The point defect Sn_Y in cubic Y2O3 [Ia-3] (charge -1, on the Y site with 6 O at 2.28 Å, atom: Y with 6 O at 2.17 to 2.39 Å, 3.6 Å from the defect) was studied in PBEsol ΔSCF on r2SCAN geometries (remark: such values missed their lab check, which had only other elements), where its Y 3d core-level shift relative to the same site in the perfect crystal equals -0.46 eV and its Y 3d core-level binding energy shift relative to the average over Y sites in the perfect crystal equals -0.48 eV.
Within HSE06 ΔSCF on r2SCAN geometries, the H_i–Y_Zr pair in ordered Hf0.5Zr0.5O2 [Pc] (polar orthorhombic phase, Hf and Zr in alternate (001) planes, charge 0, atom: Y with 7 O at 2.15 to 2.41 Å and 1 H at 2.42 Å, part of the defect) (remark: such values missed their lab check, which had only other elements) is found to have an Y 3d XPS chemical shift vs. Y on the Hf site (q = -1) of 0.25 eV.
Within PBEsol ΔSCF on HSE06 geometries, a Y atom (bonded to 6 O at 2.14 to 2.45 Å; 3.6 Å into the amorphous Y2O3 from the interface) in a stack of amorphous Y2O3 on amorphous SiO2 (remark: atoms' shifts narrowly missed their lab check; one small model of the interface) is found to have an Y 3d core-electron binding energy shift (ΔCEBE), with the a-Y2O3 interior average set to zero of 0.23 eV, an initial-state Y 3d core-level shift with respect to the average line position inside the a-Y2O3 of 0.22 eV and a total minus initial-state Y 3d core-level shift (both relative to the mean line inside the amorphous Y2O3) of 0.01 eV.